Sc3BN4 (Imm2) by SCAN -> harmonic average of the effective mass of holes over crystal directions 0.759 m0
Cs6RbKHg4P4 (Cm) by mBEEF -> harmonic average of the effective mass of holes over crystal directions 1.544 m0
SnPb2TeO4Br2 (Amm2), +2.4% biaxial strain in the (100) plane, other dimensions held by r2SCAN -> harmonic average of the effective mass of holes over crystal directions 1.422 m0, ΔE vs. the undeformed cell 7.218 meV atom⁻¹, mean in-plane normal stress in the tension-positive convention 2.204 GPa
InNiGaF6 (P312) by PBEsol (remark: doubtful: two programs disagree under PBEsol) -> harmonic average of the effective mass of holes over crystal directions 3.907 m0